Calculated properties

HISS gives an O vacancy close to the o-HfO2(100)/a-Al2O3 heterointerface (site in the amorphous Al2O3 film, 0.1 Å off interface 2, bonds to 2 aluminum and 2 hafnium) (remark: one site in one model; the glass itself may hold the carrier; the same calculation in HSE06 missed its lab check) a Fermi energy, from the orthorhombic HfO2 VBM, at which charge states 0 and -1 are equally stable of 6.11 eV and a Fermi energy, from the orthorhombic HfO2 VBM, at which charge states -1 and -2 are equally stable of 6.20 eV.

r2SCAN on HSE06 geometries predicts that a pair made of a sodium interstitial and substitutional magnesium on the silicon site in alpha-quartz silicon(IV) oxide (charge 0, spin 1/2, about C1 symmetry, nucleus: O with 1 Si at 1.61 Å, 1 Mg at 1.92 Å and 1 Na at 2.43 Å, 2.34 Å from the atom with the most spin) has a CQ(¹⁷O) of -6.12 MHz and a N↑ − N↓ in the atom's Voronoi cell of 0.423 electrons.

ωB97M-V with measured sublimation enthalpies predicts that the reaction Pt(acac)2(g) + 6 H2O(g) → Pt(s) + 10 CO(g) + 13 H2(g) (acac: acetylacetonate) (remark: this method missed its lab check) has a ΔHr at 298 K of 10.13 eV.

B3LYP-D4/C-PCM predicts that the second intermediate in the aqueous cleavage of the Si-N bond of SiF3-N(SiH3)2 (a cluster model of silicon nitride) by H3PO4 (4 further explicit waters, etchant at 1 mol/L, associative path; at this point: adduct) has a silicon–nitrogen separation along the bond to the leaving group of 1.957 angstrom, a Si–O bond distance (new bond) of 1.652 angstrom and an angle between the newly formed bond and the leaving-group bond of 87 degrees.

DFT-r2SCAN gives B on Ga's site next to Mg on Ga's site in wurtzite GaN [P63mc] (charge 0, C1 symmetry, local vibrational mode: the 6th highest of 9, mostly of atoms other than the defect's B, in a phonon gap) (remark: its lab check passed, but had no case like this) a ν_harm(¹⁵N) − ν_harm(¹⁴N) for substitution of one N at a distance of 1.53 Å from the defect B of -8.4 cm⁻¹.

DFT-r2SCAN predicts that Tl-doped 4H-SiC (P6₃mc, 1.3×10²¹ cm⁻³, 2.78% of Si sites substituted) (periodic neutral impurity centers of 3m symmetry, hexagonal site with a first shell of 4 C, pristine r2SCAN lattice vectors, non-SOC calculation) (remark: not checked against measurements; another form is close in energy, and other methods may prefer it; the valence band edge is ill-defined) has a dopant-induced shift ΔE of the lowest-lying sublevel of the majority-spin valence-band edge of -0.260 eV, a spectral weight of the lowest majority-spin VBM-derived level of 44 %, a ΔE on doping, 2nd-lowest split VBM level (majority spin) of 0.218 eV and a spectral weight of the second-lowest VBM-derived level (majority spin) of 51 %.

DFT-r2SCAN predicts that iridium interstitial in amorphous Zr2Al2O7 (net charge +2, Fermi energy at midgap, cell average over ground-state sites) (remark: not checked against measurements; a learned potential made the glass) has an E_sol vs. bulk Ir of 3.56 eV and a solution energy relative to a free Ir atom of -3.54 eV.

ωB97X-D3(BJ) predicts that the gas-phase OA reaction Rh(hfac)(CO)2 + H2O ⟶ RhH(hfac)(OH)(CO)2 (hfac: hexafluoroacetylacetonate) has a Rh Hirshfeld charge (first reactant) of 0.25 e, a d(O–H) of the reacting bond in the second reactant of 0.96 angstrom, a second-reactant Mayer bond order for the O–H bond that undergoes reaction of 1.00 and a charge on the oxygen centre in the second reactant by Hirshfeld partitioning of -0.33 e.

DFT-HSE06 predicts that Fe on Si's site in 3C-SiC [F-43m] (3C polytype, charge +1, spin 1/2, about D2d symmetry, nucleus: Si with 4 C at 1.88 to 1.89 Å, 4.36 Å from the atom with the most spin, mean of 2 alike) (remark: the ground state is unsure; may be spin-contaminated; the isotropic part lacks core polarization) has a Fermi-contact hyperfine coupling a for silicon-29 of -1.07 MHz and a ²⁹Si dipolar hyperfine coupling T (A∥ = a_iso + 2T) of -0.26 MHz.

HISS predicts that Ga vacancy near the pseudomorphic Al0.5Ga0.5N/GaN(0001) interface (1.0 Å from interface 2 into the Al0.5Ga0.5N facing the N-polar (000-1) face of GaN, bonded to 4 N) (remark: one site in one model; the same calculation in HSE06 missed its lab check) has a U_eff (q = -1) of 0.61 eV and a U_eff (q = -2) of 0.39 eV.

r2SCAN molecular dynamics predicts that the recoil ejection of MoCl from the surface of monolayer of MoS2, then modified (S replaced by Cl: 8.6 per nm²) (kick along the outward normal to the group MoCl as a whole with ligands that it shared with its neighbours, which has 3 Mo-S, 2 Mo-Cl and 2 Cl-Mo bonds to the surface and whose Mo lies 1.97 Å below the highest atom, 1.40 nm² cell at 0 K, one trajectory after a recoil of 12.84 eV, the departing fragment being the kicked atoms with any ligands that hung on them, less any that have broken away) has an out-of-plane kinetic energy of the departing fragment at 13.7 fs of 9.48 eV, an out-of-plane kinetic energy of the departing fragment at 27.91 fs of 5.45 eV, an out-of-plane kinetic energy of the departing fragment at 47.71 fs of 3.97 eV, an out-of-plane kinetic energy of the departing fragment at 68.32 fs of 3.63 eV, an out-of-plane kinetic energy of the departing fragment at 92.84 fs of 2.94 eV and an out-of-plane kinetic energy of the departing fragment at 117.77 fs of 2.18 eV.

r2SCAN+rVV10//rev-vdW-DF2 predicts that SiHCl3* ⟶ SiCl3* + H* on a 5.1 nm⁻² F-precovered, Si-terminated PtSi(011) surface (b < a < c) (supercell area of 1.58 nm²) (remark: the same calculation in rev-vdW-DF2 missed its lab check on clean surfaces' barriers; it binds differently on the clean surface) has a transition-state energy relative to that on the clean surface, both referenced to the gas phase of 0.50 eV.

DFT-PBEsol gives the tetragonal polymorph of HfO2 (P42/nmc) with 3.12% of its cation sites taken by Ba and 3.12% by Mo (fully relaxed Hf30BaMoO64 supercell, one special quasi-random structure) (remark: not checked against measurements; the tetragonal cell is distorted, and is tetragonal only on average) an ε∞ (mean) of 5.20.

ωB97X-D3(BJ) predicts that the gas-phase abstraction Rh(C2H4)2(acac) + NH2 → Rh(CH3C(O)CHC(CH2)O)(C2H4)2 + NH3 (acac: acetylacetonate) has a Rh Hirshfeld charge (first product) of 0.36 e, a newly formed N–H bond distance in product 2 of 1.01 angstrom, a second-product Mayer bond order for the newly created N–H bond of 1.00 and a Hirshfeld charge of the nitrogen atom in the second product of -0.33 e.

G0W0@ωB97X-D3(BJ)//ωB97X-D3(BJ) gives gaseous C5Me5 (name: pentamethylcyclopentadienyl radical) (remark: not checked against measurements) a binding energy of occupied level 19, counted from the highest, with levels of like energy grouped of 24.1 eV and a binding energy of occupied level 20, counted from the highest, with levels of like energy grouped of 26.5 eV.

r2SCAN+rVV10//rev-vdW-DF2 predicts that the reaction SiH3N(CH3)2* → N(CH3)2* + SiH3* on Si-terminated NbSi2(10-12) precovered with 7.8 CH3 per nm² (1.53 nm² cell) (remark: the same calculation in rev-vdW-DF2 missed its lab check on clean surfaces' barriers; the surface itself rearranges; the saddle has no imaginary mode on a rigid slab; the layer rearranges into a higher form than its reference, and a lower one may exist; may include a further rebuilding of the surface) has an ETS − EIS, with the adsorbed reactant as initial state of 1.51 eV.